| crystal | space group | method | shear modulus [GPa] | modulus of elasticity in tension [GPa] |
|---|---|---|---|---|
| O<sub>3</sub>Rb<sub>2</sub>SbTl | #198 | r²SCAN | 13 | 32 |
| cesium lanthanum iridium oxide (Cs<sub>7</sub>LaIr<sub>6</sub>O<sub>21</sub>) | #194 | GGA-PBEsol | 20 | 55 |
| Gd<sub>3</sub>Mg<sub>2</sub>NO<sub>11</sub>Si<sub>3</sub> | #22 | r²SCAN | 91 | 230 |
| Ca2YRe2Co2Si4 | I-4m2 | r²SCAN | 49 | 121 |
| HMo<sub>5</sub>Te<sub>8</sub>Ti | #144 | r²SCAN | 18 | 47 |
| indium hafnium nitride (InHf<sub>2</sub>N<sub>3</sub>) | #164 | r²SCAN | 50 | 134 |
| MgHfNb7C6As4 | Pm | r²SCAN | 63 | 166 |
| ordered InSb<sub>0.25</sub>As<sub>0.75</sub> | #31 | r²SCAN+rVV10 | 26 | 68 |
| nickel indium tin antimonide (Ni<sub>21</sub>In<sub>14</sub>Sn<sub>5</sub>Sb<sub>2</sub>) | #191 | r²SCAN | 50 | 131 |
| CeTh3O8 | I-43m | r²SCAN | 89 | 232 |
| nickel tungsten oxide (NiW<sub>2</sub>O<sub>6</sub>) | #136 | r²SCAN | 119 | 304 |
| Ba<sub>3</sub>NbO<sub>13</sub>Sc<sub>4</sub>Sr<sub>2</sub> | #123 | r²SCAN | 67 | 172 |